DFT results

At the r2SCAN+rVV10 level, a van der Waals heterostructure of monolayer WSe2 on polar monolayer In2S3 (α-In2Se3 structure) (2×2/√3×√3 supercell rotated by 30°, polar layer strained to match, change as the dipole flips from pointing away from WSe2 to pointing toward it) (remark: not checked against measurements; rough, as the gap is nearly or fully closed) shows a change in the electrostatic potential step (vacuum above minus below) of 3.067 V.